Computed values

At the HSE level, a vacancy of C next to a vacancy of Si in 4H-SiC [P63mc] (4H polytype, charge -1, spin 1/2, on the quasi-cubic site of C and the quasi-cubic site of Si, about Cs symmetry, nucleus: Si with 4 C at 1.78 to 1.91 Å, 3.69 Å from the atom with the most spin, mean of 2 alike) (remark: the isotropic part lacks core polarization) shows a principal ²⁹Si hyperfine value (smallest in size) of 4.43 MHz, a principal ²⁹Si hyperfine value (middle in size) of 5.14 MHz and a principal ²⁹Si hyperfine value (largest in size) of 5.32 MHz. At the optB88-vdW//r²SCAN+rVV10 level, the reaction Zr(NMe2)4 → C8H23N4Zr* + H* (by C-H scission, with the H going to the surface's N; Zr(NMe2)4 = tetrakis(dimethylamido)zirconium) on bare TiN(100) (1.16 nm² cell) (remark: not checked against measurements) shows a reaction energy (from the separated reactants to the adsorbed products) of -1.72 eV. At the rev-vdW-DF2//r²SCAN+rVV10 level, the reaction [C4H9S]* + HfCl4 → Cl* + [C4H9S]HfCl3 at a full inhibitor layer of butanethiol (bound by BuSH + OH* → C4H9S* + H2O; 3.1 per nm²) on amorphous Ta2O5 with 4.7 OH per nm² (1.27 nm² cell) (remark: not checked against measurements; one patch of a glass that a learned potential made; the slab has a lower form) shows a reaction energy (from the separated reactants to the separated products) of 0.77 eV. According to r²SCAN+rVV10, InCl3 on an otherwise clean Mo(110) surface (coverage 0.89 per nm², reacted: split into In (on Mo) and 3 × Cl (on Mo), 3 In-Cl bonds opened) has a nonlocal dispersion term of the adsorption energy of -0.72 eV. According to ωB97M-V//r²SCAN+rVV10, the reaction O-HfBr3* + H2O → O-HfBr2(OH)* + HBr (co-reactant's ligand exchange; following O-H* + HfBr4 → O-HfBr3* + HBr; the grafted Hf is bonded to one O and one OH of the surface) on hydroxylated α-cristobalite SiO2(101) with 4.9 single silanols per nm² (1.63 nm² surface cell) (remark: r2SCAN+rVV10 missed its lab check on barriers) has an activation barrier (from the adsorbed state) of 1.07 eV, a transition-state energy (relative to the separated reactants) of 0.06 eV, a reverse barrier (from the adsorbed products) of 0.06 eV and an overall barrier (largest rise from any state to a later one, desorption included) of 1.26 eV. According to r²SCAN+rVV10//rev-vdW-DF2, the reaction CH3NCN* → CH3N* + CN* on Si-terminated CoSi2(111) (remark: the same calculation in rev-vdW-DF2 missed its lab check) has an activation barrier from the adsorbed reactant of 0.96 eV. According to r²SCAN+rVV10, scandium-doped wurtzite AlN (33.3% of cation sites) with dopants only in alternate basal planes (relaxed lattice, Al32Sc16N48 simulation cell, single ferroelectric domain) has a clamped-ion piezoelectric constant e33 of -0.55 C/m², an internal-strain part of the piezoelectric constant e33 of 2.50 C/m² and a clamped-ion elastic constant C33 of 365 GPa. At the r²SCAN-D4//ωB97X-D3(BJ) level, the capture of a free electron by vapor-phase TiF(OH)2 with dissociation to TiF(OH)⁻ + OH (remark: not checked against measurements) shows a thermochemical threshold energy at 0 K of 4.63 eV. At the ωB97M-V//ωB97X-D3(BJ) level, gaseous SiF3(OCH2CF3) (name: trifluoro(2,2,2-trifluoroethoxy)silane) (remark: the ion is at best metastable) shows a Si 3s share of the extra electron's orbital in the relaxed anion of 33 %, a Si 3p share of the extra electron's orbital in the relaxed anion of 32 %, a F 2p share of the extra electron's orbital in the relaxed anion of 19 %, a share of the extra electron's orbital in the relaxed anion that lies outside the free atoms' occupied shells of 9 % and a root-mean-square radius of the extra electron's orbital in the relaxed anion of 1.7 Å. At the ωB97M-V//ωB97X-D3(BJ) level, the gas-phase dissociation B(tBu)Cl2⁺ → B(tBu)Cl + Cl⁺ (remark: not checked against measurements) shows a dissociation energy at 0 K of 8.66 eV. At the RPBE + defect scattering theory level, an iron-on-scandium substitution (FeSc) in cubic ScAl3 [Pm-3m, #221] (remark: not checked against measurements) shows a residual resistivity in the dilute limit of 19.6 μΩ cm per at.%. According to rev-vdW-DF2, the reaction CH2CHCH2* → CH2CCH2* + H* on Al-terminated θ-CuAl2(001) (remark: this method missed its lab check) has an activation barrier from the adsorbed reactant of 1.34 eV.